First-principles data

r2SCAN+rVV10 predicts that SnNS3 in R-3 (uniaxially strained by -3.6% along [11-20], zero transverse strain) has a density of electronic states g(E) within roughly 0.2 eV on either side of the Fermi level of 0.205 states/eV per atom, an E(ε) − E(0) of 5.774 meV/atom and an axial stress under uniaxial loading (tensile positive) of -2.527 GPa.